When AuCuZr [I4mm] is calculated with r²SCAN, the calculated band gap is 0.0 eV.

We ran HSE on HfCrLiS4 [Imma] and found that its calculated band gap is 2.2 eV.

We ran r²SCAN on CoYGe3 [I4mm] and found that its calculated band gap is 0.0 eV.

We ran HSE on SrPt2O4 [I41/a] and found that its calculated band gap is 0.0 eV.